Simulation summary

ferroelectric orthorhombic HfO2, O vacancy adjacent to Sr on the Hf site, charge +1, spin 1/2, on the O site with 3 Hf at a mean 2.10 Å, about C1 symmetry, nucleus: Hf with 8 O at 2.05 to 2.81 Å, 2.81 Å from the atom with the most spin by hybrid DFT (HSE06) (remark: this charge is never the stable one; the electron may be partly the host's own; the isotropic part lacks core polarization) → ¹⁷⁷Hf HFC principal value Aii (lowest in magnitude) -8.21 MHz, hafnium-177 hyperfine interaction tensor eigenvalue with the middle absolute value -8.81 MHz, ¹⁷⁷Hf A-tensor eigenvalue of largest magnitude -9.64 MHz
Al-terminated θ-CuAl2(001)/O-terminated α-quartz SiO2(0001) coincidence interface with Cu on the Al site, antisite on an Al site, 1.6 Å from the interface, 1.08 nm²/antisite, 3:5 matched surface cells, rotated 15°, SiO2 strained by 3.5%/-0.4% by DFT (r2SCAN) (remark: not checked against measurements; an idealized interface, with no sites tried inside the SiO2; the partner has distorted; a lower structure may exist) → E_seg relative to a substitutional site in bulk CuAl2 (negative if bound) -0.47 eV